Sn3PO4F3 (R3), Si substituting for P, 1 in 4 / hybrid DFT (HSE06) / substitution energy 1.40 eV
InCsBr3(10-10) slab (R-3), slab thickness = 9.4 Å / GAM (remark: doubtful: it includes the strain energy of another functional's geometry) / surface energy 0.11 J/m2
Sr2PtCd3Al4 (P-4m2) / r2SCAN+SOC (remark: doubtful) / density of states within about 0.4 eV of the Fermi level 0.401 states/eV per atom
In4ZnCa5(110) slab (P4/mmm), slab thickness = 8.0 Å / DFT (r2SCAN) (remark: doubtful: the cells may differ in a second way, such as a distortion that only some of them made, so their differences needn't come from the stated change) / work function 3.47 eV
FeNi3 (Cm), neutral vacancy on the Ni sublattice (V_Ni) (site 2 of 4), Ni-rich case, periodic cell with 32 atoms / DFT (PBEsol) / defect formation energy 1.78 eV
In3MgSr4 (R-3m) / hybrid DFT (HSE06) / elastic constant C33 66.91 GPa / elastic constant C44 15.35 GPa / Poisson's ratio (Hill average) 0.223 / longitudinal speed of sound in a polycrystal 3.423 km/s / transverse speed of sound in a polycrystal 2.043 km/s / elastic Debye temperature 207.2 K
Mg6Si2N (Fm-3m), Mg-site Cd (Cd_Mg), on 1 of 48 sublattice sites / hybrid DFT (HSE06) / density of states within about 0.4 eV of the Fermi level 0.305 states/eV per atom
Sr2AsI(11-20) slab (R-3m), slab thickness = 13.7 Å / PBEsol+D3 (remark: doubtful: it includes the strain energy of another functional's geometry) / surface energy 0.81 J/m2